Simulation summary

InGaZnO$_{4}$ quenched into the amorphous state at 3 K ps⁻¹, 96 O atoms, quenched sample no. 4, free of defects by r2SCAN meta-GGA (remark: such values missed their lab check; a learned potential made the glass) => overall mean magnitude of the ¹⁷O NMR quadrupolar coupling C_Q 3.59 MHz, mean absolute value of C_Q (e²qQ/h) for ¹⁷O at the 44 sites bound to 3 metal centres 4.84 MHz, mean absolute value of C_Q (e²qQ/h) for ¹⁷O at the 51 sites bound to 4 metal centres 2.53 MHz